First-principles data

crystal  case  method  remark  result
Si(001)-(2×1):H surface  band of the wag of GeH2 bonded to two Si (mixed with the twist of GeH2 bonded to two Si; one mode per cell) at the reacting site before the step H* + H* → H2(g) (with both atoms from the first of two neighbouring top atoms that aren't dimerised (SiH-H and GeH-H); each site atom also has an outer H), 2.4 nm² supercell  r2SCAN+rVV10  not checked against measurements; this method's intensities are noisy on Si and Ge, and weak ones by twofold or more  infrared band strength per cell for out-of-plane polarisation 0.1 km/mol
amorphous SiO2 after drying (1.4 free OH/nm², with strained, exposed Si)  band of the Si-O stretch of OH bonded to Si (mixed with the motion of the slab's own bonds; one mode per cell) at the reacting site before the step O-H* + SiMe3(NMe2) → O-SiMe3* + HNMe2, 1.5 nm² supercell  DFT (PBEsol)  not checked against measurements; one small patch, and a learned potential made the glass; rough, from few k-points  sum of the two in-plane components of the infrared intensity per cell 95 km/mol
β-Si3N4(0001) (NH2: 6.0 nm⁻², NH: 6.0 nm⁻²)  band of the N-H stretch of hydrogen-bonded NH2 bonded to two Si (2 modes per cell) at the reacting site after the step N-MoF5* + N2H4 → N-MoF4(NHNH2)* + HF (earlier: MoF6 binds at N-H and loses F as HF; one surface proton had also moved), 1.5 nm² supercell  DFT (PBEsol)  not checked against measurements; the product may have lower forms  infrared band strength per cell for out-of-plane polarisation 190 km/mol
OH-terminated α-Al2O3(0001) with 15.3 bridging OH nm⁻²  band of the twist of SiH2 bonded to Cl and O (mixed with the bend of OH bonded to two Al; one mode per cell) at the reacting site after the step O-H* + SiH2Cl2 → O-SiH2Cl* + HCl, 1.4 nm² supercell  rev-vdW-DF2  not checked against measurements; the product may have lower forms  infrared band strength per cell for out-of-plane polarisation 0.1 km/mol